formula & system & theory & remark & result \\
\hline
baddeleyite (zirconia) & carbon interstitial defect ($\mathrm{C_{i}}$), net spin 1 μB at charge -1 and 0 μB at charge -2, in a metastable form at charge -2 & DD-r2SCAN & one charge is never the lowest (negative U); such barriers missed their lab check, and real ones can be far lower & classical capture barrier from the configuration-coordinate curves (electron capture at charge -1) 0.10 eV; Marcus capture barrier (electron capture at charge -1) 0.09 eV \\
normal spinel magnesium aluminate & bromine substituting for oxygen ($\mathrm{Br_{O}}$), in the growth that favours it most, with chemical potentials relative to the elements of -2.21 eV for Br and -5.51 eV for O & r2SCAN with HSE06 band edges & not converged with the cell's size; not checked against measurements & formation energy with Fermi level at valence band top (charge +2) -1.58 eV; formation energy with Fermi level at valence band top (charge +1) -1.04 eV; formation energy with Fermi level at valence band top (charge -1) 13.91 eV; formation energy with Fermi level in mid gap 2.55 eV \\
SiH(CH$_3$)$_3$* dissociation to SiH(CH$_3$)$_2$* + CH$_3$* on Ir(111) with 3.1 acac/nm² preadsorbed & 1.61 nm² cell, acac: acetylacetonate & r2SCAN+rVV10//rev-vdW-DF2 & the same calculation in rev-vdW-DF2 missed its lab check on clean surfaces' barriers; the layer has a lower arrangement that the search missed; the layer rearranges into a lower form than its reference; the search may have missed a lower arrangement of the layer; the barrier may be too low, as DFT didn't follow the whole path & activation barrier from the adsorbed reactant 2.62 eV; energy of the transition state relative to the gas-phase reactant 2.22 eV \\
amorphous-phase In$_2$O$_3$ & reaction In-O + HBr → In-Br + H-O of one molecule with one In-O bond, at one 2.06 Å bond picked for a low transition state, with the attacked In bonded to 5 O, and the leaving O to 3 In at angles of 119° and 122° to the bond & r2SCAN+rVV10 & this method missed its lab check on reaction energies; a learned potential made the glass; other bonds change too; the search is unsure in glasses with a metal; the molecule falls apart with no barrier; the attacked bond doesn't fully break; includes a lasting rearrangement of the glass & free energy of reaction (each gas at 1 bar, 25 °C) 0.87 eV; free energy of reaction (each gas at 1 bar, 400 °C) 1.47 eV; free energy of reaction (each gas at 1 bar, 900 °C) 2.26 eV \\